{"compound": "hexagonal ordered Ba0.5Sr0.5AuSi", "space_group": "P-6m2", "method": "PBEsol", "average DOS within approximately ±0.4 eV of the Fermi level [states/eV per atom]": 0.600}
{"compound": "Sb2CrO2S3", "space_group": "I4/mmm", "system": "spins ferromagnetic", "method": "HSE06", "average DOS within approximately ±0.4 eV of the Fermi level [states/eV per atom]": 0.249, "spin polarization ratio near the Fermi energy [%]": 24.30, "maximum local spin moment [μB]": 2.892}
{"compound": "trigonal Ir2CoPdSi2", "space_group": "P3m1", "system": "-3% biaxial strain in the (0001) plane, other dimensions held", "method": "optB88-vdW", "average DOS within approximately ±0.4 eV of the Fermi level [states/eV per atom]": 0.612, "spin polarization ratio near the Fermi energy [%]": -22.01, "maximum local spin moment [μB]": 0.902}
{"compound": "Ge6Si5C5", "space_group": "Cm", "system": "at 2 GPa", "method": "LDA", "average DOS within approximately ±0.4 eV of the Fermi level [states/eV per atom]": 0.229}
{"compound": "tetragonal TiFeCoSi", "space_group": "P4_222", "method": "optB86b-vdW", "average DOS within approximately ±0.4 eV of the Fermi level [states/eV per atom]": 0.716, "spin polarization ratio near the Fermi energy [%]": 23.74, "maximum local spin moment [μB]": 0.526}
{"compound": "tetragonal CoCuO4", "space_group": "I4_1md", "system": "at 8 GPa", "method": "HSE06", "average DOS within approximately ±0.4 eV of the Fermi level [states/eV per atom]": 0.076, "spin polarization ratio near the Fermi energy [%]": 60.66, "maximum local spin moment [μB]": 0.908}
{"compound": "trigonal ordered SnS1.25Se0.5Te0.25", "space_group": "P3m1", "system": "-1.5% uniaxial strain along [11-20]", "method": "r2SCAN+D3(BJ)", "average DOS within approximately ±0.4 eV of the Fermi level [states/eV per atom]": 0.139, "strain energy [meV atom⁻¹]": 1.875, "tension-positive uniaxial stress [GPa]": -1.512}
{"compound": "rhombohedral In7NAs3Bi3", "space_group": "R3m", "method": "vdW-DF3-opt1", "average DOS within approximately ±0.4 eV of the Fermi level [states/eV per atom]": 0.188}
{"compound": "orthorhombic PdCo2PtGe2", "space_group": "Amm2", "system": "at 3 GPa", "method": "r2SCAN", "average DOS within approximately ±0.4 eV of the Fermi level [states/eV per atom]": 0.432, "maximum local spin moment [μB]": 1.712}
{"compound": "orthorhombic ZrCoSi", "space_group": "Pnma", "system": "+2.4% biaxial strain in the (010) plane", "method": "AM05", "average DOS within approximately ±0.4 eV of the Fermi level [states/eV per atom]": 0.744, "strain energy [meV atom⁻¹]": 14.62, "average of the two in-plane principal stresses (tension taken as positive) [GPa]": 6.471}
{"compound": "Cu2Sn3Pb", "space_group": "Pn-3m", "method": "PBEsol", "remark": "doubtful", "average DOS within approximately ±0.4 eV of the Fermi level [states/eV per atom]": 0.527}
{"compound": "rhombohedral In7N2P2Sb3", "space_group": "R3m", "method": "WC", "average DOS within approximately ±0.4 eV of the Fermi level [states/eV per atom]": 0.137}